Compound; Symmetry; Case; Functional; Remark; Result
cubic Ta; Im-3m; interstitial C at the ⟨100⟩ edge dislocation, Burgers vector ⟨100⟩, line along ⟨011⟩, glide plane (011), one defect per 9.3 Å of line; RPBE on PBEsol geometries; the same calculation in r2SCAN missed its lab check; binding energy to the dislocation (positive = attractive) 0.81 eV
SiC; P63mc; F on C's site at the Si core of the basal 90° Shockley partial, 4H polytype, Burgers vector 1/3⟨1-100⟩, line along ⟨11-20⟩, glide plane (0001), core structure: glide set, with the single-period reconstruction, one defect per 12.3 Å of line; dielectric-dependent r²SCAN hybrid on r²SCAN geometries; "the same calculation in r2SCAN missed its lab check in Si; the clean core has a lower form, which was corrected for"; Eb to the dislocation (q = +1, Eb > 0 attractive) 2.31 eV